Computed values

## gaseous HfCl2(NH3), name: amminedichlorohafnium
B2GP-PLYP-D3(BJ)//ωB97X-D3(BJ) results
singlet–triplet electronic energy gap (ET − ES): 0.22 eV

## gaseous Hf(MeCp)⁺, singlet, cation of: (methylcyclopentadienyl)hafnium
r²SCAN-D4//ωB97X-D3(BJ) results
remark: a ground state's spin is unsure
singlet–triplet electronic energy gap (ET − ES): -0.07 eV

## gaseous RuMeCl3, name: trichloro(methyl)ruthenium
PBE0-D3(BJ)//ωB97X-D3(BJ) results
remark: a ground state's spin is unsure
singlet–triplet electronic energy gap (ET − ES): 0.00 eV
electronic energy of the S = 2 state with respect to the S = 0 state: 0.32 eV

## gaseous FeCp(CO)2⁻, singlet, anion of: dicarbonyl(cyclopentadienyl)iron
ωB97M-V//ωB97X-D3(BJ) results
remark: the triplet is spin-contaminated, so the true gap may differ much
singlet–triplet electronic energy gap (ET − ES): 0.64 eV

## gaseous SnCl(NMe2)2⁺, singlet, cation of: chlorobis(dimethylamido)tin
ωB97M-V//ωB97X-D3(BJ) results
remark: a ground state's spin is unsure
singlet–triplet electronic energy gap (ET − ES): 0.05 eV

## gaseous Nb(NtBu)(NEt2)2⁻, singlet, anion of: (tert-butylimido)bis(diethylamido)niobium
r²SCAN-D4//ωB97X-D3(BJ) results
singlet–triplet electronic energy gap (ET − ES): 0.17 eV

## gaseous TaOCl, name: chlorooxotantalum
PBE0-D3(BJ)//ωB97X-D3(BJ) results
remark: a ground state's spin is unsure; lacks the spin-orbit correction
singlet–triplet electronic energy gap (ET − ES): -0.03 eV

## gaseous C6F5⁺, singlet, cation of: pentafluorophenyl radical
PBE0-D3(BJ)//ωB97X-D3(BJ) results
remark: a ground state's spin is unsure
singlet–triplet electronic energy gap (ET − ES): 0.02 eV

## gaseous ScI2⁻, singlet, anion of: scandium diiodide
PBE0-D3(BJ)//ωB97X-D3(BJ) results
singlet–triplet electronic energy gap (ET − ES): 0.06 eV

## gaseous Rh(C2H4)⁻, singlet, anion of: (ethylene)rhodium
PBE0-D3(BJ)//ωB97X-D3(BJ) results
singlet–triplet electronic energy gap (ET − ES): 0.20 eV

## gaseous Rh(CO)⁻, singlet, anion of: carbonylrhodium
B2GP-PLYP-D3(BJ)//ωB97X-D3(BJ) results
singlet–triplet electronic energy gap (ET − ES): 1.00 eV

## gaseous Ta(NtBu)H, name: (tert-butylimido)hydridotantalum
r²SCAN-D4//ωB97X-D3(BJ) results
remark: a ground state's spin is unsure; lacks the spin-orbit correction
singlet–triplet electronic energy gap (ET − ES): -0.01 eV

## gaseous Ta(NtBu)(OH), name: (tert-butylimido)(hydroxo)tantalum
r²SCAN-D4//ωB97X-D3(BJ) results
singlet–triplet electronic energy gap (ET − ES): 0.25 eV

## gaseous NClBr⁺, singlet, cation of: bromochloronitrogen
B2GP-PLYP-D3(BJ)//ωB97X-D3(BJ) results
singlet–triplet electronic energy gap (ET − ES): 0.46 eV

## gaseous RuOF3⁻, singlet, anion of: trifluorooxoruthenium
ωB97M-V//ωB97X-D3(BJ) results
remark: a ground state's spin is unsure
singlet–triplet electronic energy gap (ET − ES): 0.27 eV
electronic energy of the S = 2 state with respect to the S = 0 state: 0.46 eV

## gaseous Ru(allyl)(CO)⁻, singlet, anion of: (allyl)(carbonyl)ruthenium
r²SCAN-D4//ωB97X-D3(BJ) results
remark: a ground state's spin is unsure
singlet–triplet electronic energy gap (ET − ES): 0.10 eV

## gaseous Zr(NEtMe)3⁻, singlet, anion of: tris(ethylmethylamido)zirconium
PBE0-D3(BJ)//ωB97X-D3(BJ) results
remark: more diffuse functions might bind the anion more
singlet–triplet electronic energy gap (ET − ES): 0.24 eV

## gaseous HfH2F⁻, singlet, anion of: fluorodihydridohafnium
ωB97M-V//ωB97X-D3(BJ) results
singlet–triplet electronic energy gap (ET − ES): 0.32 eV

## gaseous Ir(OAc)2⁻, singlet, anion of: bis(acetato)iridium
r²SCAN-D4//ωB97X-D3(BJ) results
singlet–triplet electronic energy gap (ET − ES): 0.20 eV

## gaseous WF4, name: tungsten tetrafluoride
r²SCAN-D4//ωB97X-D3(BJ) results
singlet–triplet electronic energy gap (ET − ES): 0.52 eV

## gaseous ZrF2Cl⁻, singlet, anion of: chlorodifluorozirconium
ωB97M-V//ωB97X-D3(BJ) results
singlet–triplet electronic energy gap (ET − ES): 0.42 eV

## gaseous Rh(CO)2⁺, singlet, cation of: dicarbonylrhodium
B2GP-PLYP-D3(BJ)//ωB97X-D3(BJ) results
remark: a ground state's spin is unsure
singlet–triplet electronic energy gap (ET − ES): 0.08 eV

## gaseous HfF⁺, singlet, cation of: hafnium monofluoride
PBE0-D3(BJ)//ωB97X-D3(BJ) results
singlet–triplet electronic energy gap (ET − ES): 0.12 eV

## gaseous FeH(CO)4⁺, singlet, cation of: tetracarbonylhydridoiron
r²SCAN-D4//ωB97X-D3(BJ) results
singlet–triplet electronic energy gap (ET − ES): 0.42 eV